crystal; symmetry; functional; mixing enthalpy with respect to Pca21 HfO2 and Pca21 ZrO2 [meV atom⁻¹]
HfZrO4; Pc; AM05; 0.427